Q: What does r2SCAN give for Mg2RhIrO6 (R3, rhombohedral)?
A: The bulk modulus B_0 is 206 GPa.

Task: estimate the r2SCAN result for scheelite lanthanum niobate (remark: elastically unstable).
Answer: elastic stiffness constant C16 -39.4 GPa

Task: estimate the r2SCAN result for BST50 (P4/mmm, tetragonal).
Answer: conduction-band effective mass 0.71 m0

Task: estimate the r2SCAN result for TaPdSi (Pnma) (remark: metallic, and in good metals electrons carry most of the heat).
Answer: Pugh ratio (K/G) 2.46, longitudinal sound velocity v_L 5.39 km/s, speed of sound (transverse waves) 2.76 km/s, Debye sound velocity v_D 3.10 km/s, Debye characteristic temperature 374 K and minimum lattice contribution to the thermal conductivity 1.0 W m-1 K-1

Task: estimate the HSE06 result for C14H11N3S (C2, monoclinic).
Answer: calculated bandgap 3.3 eV

Task: estimate the r²SCAN+rVV10 result for PtAu2In2Bi2 (C2/m, monoclinic).
Answer: real part of the dielectric constant at a wavelength of 633 nm -12 and imaginary permittivity ε″ at 633 nm 29

Q: What does r2SCAN give for K3ZnB5O10 (P2_1/c, monoclinic)?
A: The distance between the nearest boron and oxygen atoms is 1.33 angstrom, the distance between the nearest zinc and oxygen atoms is 1.96 angstrom and the distance between the nearest potassium and oxygen atoms is 2.56 angstrom.

Q: What does r2SCAN give for Ca2Pt4Al3 (Cmce, orthorhombic)?
A: The real part of the dielectric constant at a wavelength of 633 nm is -7.8 and the imaginary permittivity ε″ at 633 nm is 14.

Q: What does r2SCAN give for Hf2FeRu (P4/mmm, tetragonal)?
A: The electronic density of states at the Fermi level N(E_F) is 0.26 per eV per atom.

Task: estimate the r2SCAN result for YTa2Ru2 (I4/mmm, tetragonal).
Answer: electronic density of states at the Fermi level N(E_F) 0.62 per eV per atom

Task: estimate the r2SCAN result for EuTiSbO6 (P312, trigonal).
Answer: unsigned on-site spin magnetic moment (Eu, w/ SOC) 5.94 μ_B and total spin magnetic moment with spin-orbit coupling 5.98 μB per formula unit

Task: estimate the r2SCAN result for NdOs2 (P63/mmc).
Answer: E_form -0.1 eV per atom